Simulation summary

At the HSE06 level, a (110)-oriented surface of Mg$_2$NiO$_4$ (Imma, #74) (a half-occupied layer of Mg termination above MgNiO$_4$, from the bulk band edges) shows an ionisation energy of 6.49 eV. According to HSE06, the (11-20) surface of AgC2N3 (P3121) (ending in AgC2N4 (out of Ag3C2N4) over 2 C, 2 N, Ag3C2N4 and 2 C, from the bulk band edges) has an ionisation energy of 7.36 eV. According to HSE06, the (10-11) surface of Ba3Lu4O9 (R3) (ending in 2 O over Ba, from the bulk band edges) has an ionisation energy of 6.40 eV. At the HSE06 level, a (010)-oriented surface of DyMoB$_4$ (Pbam, #55) (B termination above B and Dy, from the bulk band edges) (remark: 4f levels left out) shows an ionisation energy of 4.60 eV.